DFT results

r²SCAN+rVV10 gives the 121Sb Mössbauer spectrum of La3SnSb [Cmmm] an antimony isomer shift referenced to InSb of 1.18 mm/s, a Sb quadrupole interaction eQV_zz of 2.66 mm/s, a principal component of the electric field gradient at the antimony site of -6.07 ×10²¹ V/m² and an EFG asymmetry parameter η at the Sb site of 0.12.

HSE06 gives Nb3Se5Cl7 [P21/m] a computed band-gap energy of 2.0 eV. In the lab, it shows a band gap of 1.49 eV (monoclinic, 300 K).